Computed values

Task: estimate the transition-state theory with Eckart tunneling on PBE0-D3(BJ)//ωB97X-D3(BJ) result for the gas-phase ligand exchange WH2Cl3 + SiH4 → WH3Cl2 + SiH3Cl (remark: not checked against measurements; a structure keeps a stray imaginary mode; strong spin-orbit coupling is left out).
Answer: decadic logarithm of the reaction rate constant in cm³ per molecule per second at 100 °C in the high-pressure limit -21.3, decadic logarithm of the reaction rate constant in cm³ per molecule per second at 200 °C in the high-pressure limit -19.8, decadic logarithm of the reaction rate constant in cm³ per molecule per second at 300 °C in the high-pressure limit -18.7 and decadic logarithm of the reaction rate constant in cm³ per molecule per second at 400 °C in the high-pressure limit -18.0

Task: estimate the PBE0-D3(BJ) on r²SCAN+rVV10 geometries result for the reaction Ga-O + NH3 → Ga-NH2 + H-O of one molecule with one Ga-O bond in vitreous Ga2O3 (at one 1.79 Å bond picked for a low transition state and for a low product, with the attacked Ga bonded to 4 O, and the leaving O to 2 Ga at an angle of 103° to the bond) (remark: a learned potential made the glass; the attacked bond doesn't fully break).
Answer: calculated Eg (Γ point, TS) 4.04 eV and calculated cell bandgap at the Γ point after the reaction 4.35 eV

Q: What does RPBE on r²SCAN geometries give for Pt on W's site in amorphous WSi2 (mean over sites) (remark: not checked against measurements; a learned potential made the glass)?
A: The formation energy of the substitutional atom, bulk Pt and W references is -0.38 eV.

Task: estimate the r²SCAN on r²SCAN+rVV10 geometries result for the adsorbed product of the step N2H4 → NHNH2* + H* (N2H4 dissociates at a bond to H) on clean Al(111) (coverage 0.91 per nm²) (remark: the product may have lower forms).
Answer: WF after adsorption 3.42 eV

Q: What does DFT (r2SCAN) give for the 12 O atoms (those within 4 Å of the defect) at an O vacancy (charge +2; the missing O was bonded to 4 In; nearest metals In at 2.2 Å, In at 2.5 Å, In at 2.5 Å, In at 2.6 Å and In at 3.1 Å) in amorphous multicomponent oxide with In, Ga and Zn cations in a mole ratio of 4:1:1 (remark: not checked against measurements; a learned potential made the glass; without the cell's charged background, about 0.2 eV higher per unit of positive charge)?
A: The mean initial-state chemical shift in O 1s binding energy with respect to the same sites in the defect-free host is 0.40 eV.

Task: estimate the BEEF-vdW on rev-vdW-DF2 geometries result for an ordered monolayer of the thiol C18H38S (R-SH → RS* + ½ H2, R = octadecyl) on bare TiC(100) (5.36 molecules per nm², 1 per cell) (remark: not checked against measurements).
Answer: monolayer formation energy per molecule from the uncoated substrate and the vapor (negative values favorable) -1.31 eV and work function of the bare surface 4.64 eV

Task: estimate the hybrid DFT (HSE06) result for substitutional C on the O site paired with an O vacancy defect (C_O–Vac_O) in α-quartz SiO2 (net spin 1 μB at charge +1 and 2 μB at charge 0) (remark: the spin is unsure; a lower electronic state was found; such values missed their lab check).
Answer: emission FWHM at 0 K for hole capture in charge state 0 0.74 eV

Q: What does HSE06 on r²SCAN+rVV10 geometries give for monoclinic (P21/c) Hf0.75Zr0.25O2 with Ba on 3.12% of the cation sites and compensating vacancies on 1.56% of the O sites (stress-free, one quasi-random Hf23Zr8BaO63 cell) (remark: not checked against measurements)?
A: The total energy difference with respect to the polar Pca2_1 polymorph is -49.4 meV per formula unit.

Q: What does DD-PBE0 on HSE06 geometries give for substitutional Ga on the Al site paired with a Cu interstitial defect (Ga_Al–Cu_i) in sapphire (Al2O3) (charge +3, spin 1, about C1 symmetry, nucleus: O with 1 Cu at 1.90 Å, 3 Al at 1.90 to 2.11 Å and 1 Ga at 2.20 Å, 1.9 Å from the atom with the most spin)?
A: The isotropic hyperfine interaction with the oxygen-17 nucleus is -19.7 MHz, the A_dip(¹⁷O) (A∥ = A_iso + 2A_dip) is -15.3 MHz, the eQV_zz/h at the ¹⁷O nucleus is -3.57 MHz and the net unpaired spin inside the atomic Voronoi polyhedron is 0.160 electrons.

Q: What does ωB97M-V/SMD//B3LYP-D4 give for the aqueous cleavage of the Si-O bond of Si(OH)3-OAs(OH)2 (a cluster model of arsenic-doped oxide) by F⁻ with NH4⁺ (3 further explicit waters, etchant at 1 mol/L, its parts already together, associative path) (remark: this method missed its lab check)?
A: The gas-phase electronic contribution to ΔG‡ at 25 °C is -75.7 kJ mol⁻¹, the continuum solvation contribution to the Gibbs energy of activation at 25 °C is 46.1 kJ mol⁻¹, the zero-point energy contribution to the Gibbs free energy of activation at 25 °C is 15.9 kJ mol⁻¹, the thermal enthalpy contribution to ΔG‡ at 25 °C is -4.1 kJ mol⁻¹ and the −TΔS‡ at 25 °C is 64.3 kJ mol⁻¹.

Task: estimate the r²SCAN on r²SCAN+rVV10 geometries result for reacted acetic acid (split into C2H3O2 (on C) and H (on C)) on clean diamond C(100)(2×1), symmetric-dimer reconstruction (coverage 0.99 per nm²) (remark: other products may be lower).
Answer: adsorbate-induced vacuum level shift relative to the adsorbate-free surface -0.32 eV

Q: What does r²SCAN+rVV10 give for HCl-covered GaAs(110) (4.4 HCl/nm², initially bare) (1.35 nm² cell) (remark: from a provisional projection)?
A: The mean ICOHP for H-As pairs where the added H binds to 1 As is -6.14 eV and the ICOBI_avg (H–As) for added H with 1 H–As bonds is 0.93.